{"compound": "Au2CuSn3", "space_group": "C2/m", "system": "+1.5% biaxial strain in the (001) plane, other dimensions held", "method": "DFT-PBE", "mean distance to the nearest neighbour [Å]": 2.763, "shortest distance from Au to its first shell of neighbours [Å]": 2.672, "longest distance from Au to its first shell of neighbours [Å]": 2.984}
{"compound": "strontium cerium oxide", "space_group": "P3m1", "system": "-4.5% (0001) biaxial strain, out-of-plane dimension fixed", "method": "DFT-PBE", "mean distance to the nearest neighbour [Å]": 2.263, "shortest distance from Ce to its first shell of neighbours [Å]": 2.156, "longest distance from Ce to its first shell of neighbours [Å]": 2.480}